Simulation summary

Formula	Symmetry	Method	Result
CoPt	No. 12	r2SCAN	sizes of spin moments (with spin-orbit coupling, Co) 2.15 μB; sizes of spin moments (with spin-orbit coupling, Pt) 0.41 μB; net spin moment (with spin-orbit coupling) 2.42 μB per formula unit
RhPt6Zn	P4/mmm	r2SCAN	sizes of spin moments (with spin-orbit coupling, Rh) 0.79 μB; sizes of spin moments (with spin-orbit coupling, Pt) 0.17 μB; net spin moment (with spin-orbit coupling) 1.76 μB per formula unit